Q: What does HSE give for Al on Ti's site next to a vacancy of O in rutile TiO2 (P42/mnm) (charge +2, spin 1/2, about C1 symmetry, nucleus: Ti with 6 O at 1.80 to 2.20 Å, 2.2 Å from the atom with the most spin)?
A: The ⁴⁷Ti principal hyperfine coupling constant (smallest in magnitude) is 2.08 MHz, the principal titanium-47 hyperfine parameter of intermediate magnitude is 2.34 MHz, the principal value of A(⁴⁷Ti) with the largest magnitude is 2.73 MHz and the core spin-polarisation contribution to the ⁴⁷Ti Fermi contact term is -0.57 MHz.

Task: estimate the HSE result for a vacant Ti site in antiferrodistortive SrTiO3 (charge -1, spin 1/2, about C1 symmetry, nucleus: Ti with 6 O at 1.78 to 2.39 Å, 3.39 Å from the atom with the most spin) (remark: this charge is never the stable one; the state is in doubt; some of the distortion may be the host's own).
Answer: ⁴⁷Ti principal hyperfine coupling constant (smallest in magnitude) 0.52 MHz, principal titanium-47 hyperfine parameter of intermediate magnitude 0.55 MHz, principal value of A(⁴⁷Ti) with the largest magnitude -2.16 MHz and core spin-polarisation contribution to the ⁴⁷Ti Fermi contact term 0.05 MHz

Q: What does HSE give for a pair made of a vacant O site and a Ti dopant on a Hf site in monoclinic HfO2 (P2_1/c) (charge 0, spin 1, on the O site with 3 Hf at a mean 2.08 Å, about C1 symmetry, nucleus: Ti with 6 O at 2.04 to 2.26 Å, part of the defect and with the most spin) (remark: transition-metal guests' couplings missed their lab check; much of the isotropic part may be the PAW potential's error; the orbital term is left out, and may be large)?
A: The ⁴⁷Ti principal hyperfine coupling constant (smallest in magnitude) is -1.83 MHz, the principal titanium-47 hyperfine parameter of intermediate magnitude is 7.69 MHz, the principal value of A(⁴⁷Ti) with the largest magnitude is 28.9 MHz and the core spin-polarisation contribution to the ⁴⁷Ti Fermi contact term is 36.1 MHz.

Q: What does HSE give for a pair made of a vacant N site and a Ti dopant on a Si site in beta-Si3N4 (charge -2, spin 1/2, on the N site with 3 Si at a mean 1.74 Å, about Cs symmetry, nucleus: Ti with 3 N at 2.00 to 2.02 Å, part of the defect and with the most spin) (remark: transition-metal guests' couplings missed their lab check; much of the isotropic part may be the PAW potential's error; the orbital term is left out, and may be large)?
A: The ⁴⁷Ti principal hyperfine coupling constant (smallest in magnitude) is 4.28 MHz, the principal titanium-47 hyperfine parameter of intermediate magnitude is 31.0 MHz, the principal value of A(⁴⁷Ti) with the largest magnitude is 48.3 MHz and the core spin-polarisation contribution to the ⁴⁷Ti Fermi contact term is 45.9 MHz.